When C1 N5 O2 Rb1 (space group Cc) is calculated with r²SCAN + SOC, the valence-band spin splitting is 1 meV and the magnitude of the conduction-band spin splitting is 0.00 meV.
We ran r2SCAN on Fe1 Sc2 Ta1 (space group P4mm) and found that its m(Ta) is -0.21 μB and its m(Fe) is 1.78 μB.